Simulation summary

1. clean AlN(10-10) surface, surface Al atom (bonded to 3 N, and to C of the adsorbate; 0.1 Å above the adsorbate-free surface's top heavy atom) beside intact adsorbed GaMe3, 1.08 nm⁻² coverage: HSE06 ΔSCF on r2SCAN+rVV10 geometries (remark: its lab check passed, but had no case like this; partly dissociated, with a bond stretched by over 18%; its calibration, in a metal, may not carry over; at best metastable, as a reacted form is lower) aluminum 2p3/2 ionisation energy referred to the adsorbate-free surface's vacuum level after calibration against a single measured line 77.45 eV
2. uncovered (100) face of Si0.5Ge0.5, reconstructed into asymmetric dimers with primitive (2×2) periodicity, Al atom (in C2H6Al; bonded to 2 C, and to Ge and Si of the surface) of reacted AlMe3 (split into C2H6Al (on Ge and Si) and CH3 (on Si)), 0.82 nm⁻² coverage: r2SCAN ΔSCF on r2SCAN+rVV10 geometries (remark: its lab check passed, but had no case like this; one random arrangement of the alloy; its calibration, in a metal, may not carry over; other products may be lower) aluminum 2p3/2 ionisation energy referred to the adsorbate-free surface's vacuum level after calibration against a single measured line 79.04 eV
3. pristine (0001) facet of α-phase Al2O3, surface Al atom (bonded to 3 O, and to C of the adsorbate; 0.6 Å above the adsorbate-free surface's top heavy atom) beside reacted GaEt3 (split into C4H10Ga (on Al and O) and C2H5 (on Al)), 0.73 nm⁻² coverage: r2SCAN ΔSCF on r2SCAN+rVV10 geometries (remark: its lab check passed, but had no case like this; its calibration, in a metal, may not carry over; other products may be lower) aluminum 2p3/2 ionisation energy referred to the adsorbate-free surface's vacuum level after calibration against a single measured line 77.63 eV
4. α-cristobalite SiO2(101) with 4.9 single silanols per nm², Al atom (bonded to C, and to O of the surface) of intact adsorbed AlMe, coverage 0.61 per nm²: HSE06 ΔSCF on r2SCAN+rVV10 geometries (remark: its lab check passed, but had no case like this; its calibration, in a metal, may not carry over) aluminum 2p3/2 ionisation energy referred to the adsorbate-free surface's vacuum level after calibration against a single measured line 78.56 eV